{"formula": "TiRhCu2", "sg": "I4/mmm, No. 139", "xc": "MACE-MPA-0 (machine-learned potential)", "shear modulus (Hill average) [GPa]": 69.97, "Young's modulus (Hill average) [GPa]": 186.9, "elastic constant C11 [GPa]": 248.1, "elastic constant C12 [GPa]": 200.0, "elastic constant C13 [GPa]": 138.8, "elastic constant C33 [GPa]": 256.6}
{"formula": "CoIr7", "sg": "Fm-3m, No. 225", "xc": "PET-OMat-S (machine-learned potential)", "shear modulus (Hill average) [GPa]": 190.7, "Young's modulus (Hill average) [GPa]": 470.0, "elastic constant C11 [GPa]": 486.6, "elastic constant C12 [GPa]": 196.0, "elastic constant C44 [GPa]": 228.7, "Poisson's ratio (Hill average)": 0.233}
{"formula": "Sn2Mn2S3Te", "sg": "Pm, No. 6", "xc": "MACE-MPA-0 (machine-learned potential)", "shear modulus (Hill average) [GPa]": 9.07, "Young's modulus (Hill average) [GPa]": 24.62, "Poisson's ratio (Hill average)": 0.357, "longitudinal speed of sound in a polycrystal [km/s]": 3.048, "transverse speed of sound in a polycrystal [km/s]": 1.438, "elastic Debye temperature [K]": 160.6}
{"formula": "Pt2CuIn", "sg": "Pmmm, No. 47", "xc": "PET-OMat-S (machine-learned potential)", "shear modulus (Hill average) [GPa]": 54.33, "Young's modulus (Hill average) [GPa]": 147.1, "energy relative to the I4/mmm structure [meV/atom]": 45.18, "Poisson's ratio (Hill average)": 0.354, "longitudinal speed of sound in a polycrystal [km/s]": 4.014, "transverse speed of sound in a polycrystal [km/s]": 1.910}
{"formula": "CsClF", "sg": "I4/mmm, No. 139", "xc": "SG4", "shear modulus (Hill average) [GPa]": 7.46, "Young's modulus (Hill average) [GPa]": 19.54, "elastic constant C11 [GPa]": 25.08, "elastic constant C12 [GPa]": 12.36, "elastic constant C13 [GPa]": 9.50}
{"formula": "Ga2ScAsS3", "sg": "Cm", "xc": "SevenNet-0 (machine-learned potential)", "shear modulus (Hill average) [GPa]": 11.94, "Young's modulus (Hill average) [GPa]": 31.41, "Poisson's ratio (Hill average)": 0.315, "longitudinal speed of sound in a polycrystal [km/s]": 3.621, "transverse speed of sound in a polycrystal [km/s]": 1.882, "elastic Debye temperature [K]": 214.4}
{"formula": "Nb2MoAu", "sg": "P4/mmm, No. 123", "xc": "PET-OMAD-S (machine-learned potential)", "shear modulus (Hill average) [GPa]": 62.46, "Young's modulus (Hill average) [GPa]": 169.5, "elastic constant C11 [GPa]": 276.4, "elastic constant C12 [GPa]": 166.3, "elastic constant C13 [GPa]": 162.4, "elastic constant C33 [GPa]": 246.3}
{"formula": "BeCd4S5", "sg": "I-4, No. 82", "xc": "MACE-MPA-0 (machine-learned potential)", "shear modulus (Hill average) [GPa]": 20.98, "Young's modulus (Hill average) [GPa]": 55.83, "elastic constant C11 [GPa]": 77.14, "elastic constant C12 [GPa]": 39.33, "elastic constant C13 [GPa]": 46.69, "elastic constant C33 [GPa]": 74.11}
{"formula": "BiSbTe3", "sg": "P21/m", "xc": "DFT (PBEsol)", "shear modulus (Hill average) [GPa]": 10.96, "Young's modulus (Hill average) [GPa]": 28.38, "Poisson's ratio (Hill average)": 0.295, "longitudinal speed of sound in a polycrystal [km/s]": 2.347, "transverse speed of sound in a polycrystal [km/s]": 1.266}
{"formula": "BeAg2SiO4", "sg": "I-4", "xc": "MACE-MPA-0 (machine-learned potential)", "shear modulus (Hill average) [GPa]": 38.04, "Young's modulus (Hill average) [GPa]": 102.9, "elastic constant C11 [GPa]": 181.6, "elastic constant C12 [GPa]": 90.63, "elastic constant C13 [GPa]": 94.73, "elastic constant C33 [GPa]": 137.3}
{"formula": "Hf2RuN3", "sg": "Immm, No. 71", "xc": "PET-OMAD-S (machine-learned potential)", "shear modulus (Hill average) [GPa]": 88.97, "Young's modulus (Hill average) [GPa]": 238.9, "Poisson's ratio (Hill average)": 0.342, "longitudinal speed of sound in a polycrystal [km/s]": 5.389, "transverse speed of sound in a polycrystal [km/s]": 2.639, "elastic Debye temperature [K]": 398.8}
{"formula": "BaZnSnSi2", "sg": "I-4m2, No. 119", "xc": "PET-MAD-S 1.6 (machine-learned potential)", "shear modulus (Hill average) [GPa]": 14.40, "Young's modulus (Hill average) [GPa]": 39.52, "elastic constant C11 [GPa]": 63.56, "elastic constant C12 [GPa]": 51.26, "elastic constant C13 [GPa]": 41.17, "elastic constant C33 [GPa]": 68.43}
{"formula": "Ag2HgSiSeTe3", "sg": "Cm, No. 8", "xc": "MACE-MPA-0 (machine-learned potential)", "shear modulus (Hill average) [GPa]": 11.18, "Young's modulus (Hill average) [GPa]": 30.32, "Poisson's ratio (Hill average)": 0.356, "longitudinal speed of sound in a polycrystal [km/s]": 2.881, "transverse speed of sound in a polycrystal [km/s]": 1.363, "elastic Debye temperature [K]": 145.0}
{"formula": "TiGaAl", "sg": "P4/nmm, No. 129", "xc": "MACE-MPA-0 (machine-learned potential)", "shear modulus (Hill average) [GPa]": 50.18, "Young's modulus (Hill average) [GPa]": 128.1, "elastic constant C11 [GPa]": 154.6, "elastic constant C12 [GPa]": 100.6, "elastic constant C13 [GPa]": 38.44, "elastic constant C33 [GPa]": 195.9}
{"formula": "CrAs2 (chromium diarsenide)", "sg": "Pnnm, No. 58", "xc": "DFT (PBEsol)", "remark": "not the ground state", "shear modulus (Hill average) [GPa]": 60.71, "Young's modulus (Hill average) [GPa]": 155.5, "largest spin moment on one atom [μB]": 1.895, "Poisson's ratio (Hill average)": 0.281, "longitudinal speed of sound in a polycrystal [km/s]": 5.455, "transverse speed of sound in a polycrystal [km/s]": 3.013}
{"formula": "LiAlI4", "sg": "I-4", "xc": "PET-OMAD-S+D3(BJ) (machine-learned potential)", "shear modulus (Hill average) [GPa]": 5.37, "Young's modulus (Hill average) [GPa]": 14.05, "elastic constant C11 [GPa]": 16.44, "elastic constant C12 [GPa]": 7.53, "elastic constant C13 [GPa]": 11.83, "elastic constant C33 [GPa]": 17.68}
{"formula": "NbOsSb", "sg": "F-43m, No. 216", "xc": "DFT (PBEsol)", "shear modulus (Hill average) [GPa]": 76.08, "Young's modulus (Hill average) [GPa]": 202.6, "elastic constant C11 [GPa]": 299.4, "elastic constant C12 [GPa]": 151.3, "elastic constant C44 [GPa]": 77.49}
{"formula": "HgGa4Bi4Te", "sg": "R3m, No. 160", "xc": "PET-OMat-S (machine-learned potential)", "shear modulus (Hill average) [GPa]": 17.42, "Young's modulus (Hill average) [GPa]": 44.82, "elastic constant C11 [GPa]": 60.60, "elastic constant C12 [GPa]": 22.47, "elastic constant C13 [GPa]": 20.09, "elastic constant C33 [GPa]": 68.06}
{"formula": "ZrHfPt", "sg": "P4/nmm", "xc": "PET-OMat-S (machine-learned potential)", "shear modulus (Hill average) [GPa]": 50.65, "Young's modulus (Hill average) [GPa]": 135.9, "elastic constant C11 [GPa]": 224.2, "elastic constant C12 [GPa]": 125.1, "elastic constant C13 [GPa]": 118.3, "elastic constant C33 [GPa]": 153.3}
{"formula": "WHf2O6", "sg": "C2, No. 5", "xc": "PET-OMat-S (machine-learned potential)", "shear modulus (Hill average) [GPa]": 15.73, "Young's modulus (Hill average) [GPa]": 41.37, "highest zone-centre vibration of the computed cell [cm⁻¹]": 914.3, "Poisson's ratio (Hill average)": 0.315, "longitudinal speed of sound in a polycrystal [km/s]": 3.338, "transverse speed of sound in a polycrystal [km/s]": 1.736}
{"formula": "Rb2ZrF6 (rubidium hexafluorozirconate)", "sg": "Fm-3m, No. 225", "xc": "PET-MAD-S 1.6 (machine-learned potential)", "shear modulus (Hill average) [GPa]": 4.62, "Young's modulus (Hill average) [GPa]": 12.72, "elastic constant C11 [GPa]": 23.76, "elastic constant C12 [GPa]": 14.03, "elastic constant C44 [GPa]": 4.46, "Poisson's ratio (Hill average)": 0.377}
{"formula": "TaV3Sn4", "sg": "Amm2, No. 38", "xc": "PET-OMat-S (machine-learned potential)", "shear modulus (Hill average) [GPa]": 43.14, "Young's modulus (Hill average) [GPa]": 111.8, "highest zone-centre vibration of the computed cell [cm⁻¹]": 246.2, "energy of mixing from VSn and TaSn in the I4/mmm structure [meV/atom]": 18.46, "Poisson's ratio (Hill average)": 0.295, "longitudinal speed of sound in a polycrystal [km/s]": 4.256}
{"formula": "ZrRhAl5", "sg": "P4/mmm, No. 123", "xc": "PET-OMAD-S (machine-learned potential)", "shear modulus (Hill average) [GPa]": 66.60, "Young's modulus (Hill average) [GPa]": 166.1, "elastic constant C11 [GPa]": 204.7, "elastic constant C12 [GPa]": 49.40, "elastic constant C13 [GPa]": 67.93, "elastic constant C33 [GPa]": 207.3}
{"formula": "Ta3WMo2", "sg": "P4/mmm, No. 123", "xc": "PET-OMat-S (machine-learned potential)", "shear modulus (Hill average) [GPa]": 62.09, "Young's modulus (Hill average) [GPa]": 170.7, "elastic constant C11 [GPa]": 344.5, "elastic constant C12 [GPa]": 166.8, "elastic constant C13 [GPa]": 167.3, "elastic constant C33 [GPa]": 346.6}
{"formula": "Ba2ScTaO6", "sg": "P4/mmm", "xc": "SevenNet-0 (machine-learned potential)", "shear modulus (Hill average) [GPa]": 85.82, "Young's modulus (Hill average) [GPa]": 214.1, "elastic constant C11 [GPa]": 245.8, "elastic constant C12 [GPa]": 77.41, "elastic constant C13 [GPa]": 86.08, "elastic constant C33 [GPa]": 286.6}
{"formula": "La2AgIn3", "sg": "P3m1, No. 156", "xc": "PET-OMAD-S (machine-learned potential)", "shear modulus (Hill average) [GPa]": 28.92, "Young's modulus (Hill average) [GPa]": 74.09, "elastic constant C11 [GPa]": 104.2, "elastic constant C12 [GPa]": 54.08, "elastic constant C13 [GPa]": 35.35, "elastic constant C33 [GPa]": 68.66}
{"formula": "V2Cu", "sg": "P21/m", "xc": "PET-MAD-S 1.6 (machine-learned potential)", "shear modulus (Hill average) [GPa]": 48.79, "Young's modulus (Hill average) [GPa]": 133.2, "Poisson's ratio (Hill average)": 0.365, "longitudinal speed of sound in a polycrystal [km/s]": 5.618, "transverse speed of sound in a polycrystal [km/s]": 2.593, "elastic Debye temperature [K]": 373.6}
{"formula": "SrAu2AgGe", "sg": "Imm2, No. 44", "xc": "PET-MAD-S 1.6 (machine-learned potential)", "shear modulus (Hill average) [GPa]": 16.92, "Young's modulus (Hill average) [GPa]": 47.17, "Poisson's ratio (Hill average)": 0.394, "longitudinal speed of sound in a polycrystal [km/s]": 3.123, "transverse speed of sound in a polycrystal [km/s]": 1.307, "elastic Debye temperature [K]": 156.6}
{"formula": "ZnTlAlSeS2Te", "sg": "P1", "xc": "PET-OMat-S (machine-learned potential)", "shear modulus (Hill average) [GPa]": 18.48, "Young's modulus (Hill average) [GPa]": 46.37, "highest zone-centre vibration of the computed cell [cm⁻¹]": 405.7, "energy of mixing from ZnTlAlSe3Te and ZnTlAlS3Te in the P1 structure [meV/atom]": -0.576, "Poisson's ratio (Hill average)": 0.254, "longitudinal speed of sound in a polycrystal [km/s]": 3.348}
{"formula": "TaW2MoP4", "sg": "P-6m2", "xc": "PET-OMat-S (machine-learned potential)", "shear modulus (Hill average) [GPa]": 140.7, "Young's modulus (Hill average) [GPa]": 346.9, "elastic constant C11 [GPa]": 334.9, "elastic constant C12 [GPa]": 118.3, "elastic constant C13 [GPa]": 143.4, "elastic constant C33 [GPa]": 507.9}
{"formula": "InGa2SbAs2", "sg": "Cm, No. 8", "xc": "PET-OMat-S (machine-learned potential)", "shear modulus (Hill average) [GPa]": 29.49, "Young's modulus (Hill average) [GPa]": 73.89, "Poisson's ratio (Hill average)": 0.253, "Vickers hardness (empirical estimate) [GPa]": 4.453, "longitudinal speed of sound in a polycrystal [km/s]": 4.118, "transverse speed of sound in a polycrystal [km/s]": 2.368}
{"formula": "AgLaF4", "sg": "P4/mmm, No. 123", "xc": "DFT-LDA", "shear modulus (Hill average) [GPa]": 24.27, "Young's modulus (Hill average) [GPa]": 66.78, "elastic constant C11 [GPa]": 160.2, "elastic constant C12 [GPa]": 76.08, "elastic constant C13 [GPa]": 60.85}